Simulation summary

Compound, Symmetry, System, Functional, Remark, Result
BeSiP2, I-42d, -, DFT (PBEsol), doubtful, mean electronic relative permittivity 9.712; long-wavelength refractive index (mean over directions) 3.116
Be1 Hg1 Mg2 Te6 Zn2, "C2, No. 5", -, DFT (PBEsol), doubtful, mean electronic relative permittivity 8.292; long-wavelength refractive index (mean over directions) 2.880
Ag2 O6 P1 V1, "C2/m, No. 12", under 6 GPa, r²SCAN+D3(BJ)-ATM, -, mean electronic relative permittivity 4.892; long-wavelength refractive index (mean over directions) 2.212
BiSbOS2, Ima2, on the lattice of YBiOS2, DFT (PBEsol), doubtful, mean electronic relative permittivity 17.23; long-wavelength refractive index (mean over directions) 4.150
Ca4 Ge1 Te5, "I4/mmm, No. 139", -, DFT (PBEsol), doubtful, mean electronic relative permittivity 12.50; long-wavelength refractive index (mean over directions) 3.535
Pt4SnSi3S4, P1, -, DFT (PBEsol), -, mean electronic relative permittivity 16.20; long-wavelength refractive index (mean over directions) 4.024
Ba2 La4 O7 S1, "R3m, No. 160", -, DFT (PBEsol), -, mean electronic relative permittivity 4.344; long-wavelength refractive index (mean over directions) 2.084; birefringence (extraordinary less ordinary index) 0.041
Al2 B1 Ga1 P4, "R3m, No. 160", under biaxial strain of -2.4% in the (0001) plane, DFT (PBEsol), doubtful, mean electronic relative permittivity 9.678; long-wavelength refractive index (mean over directions) 3.111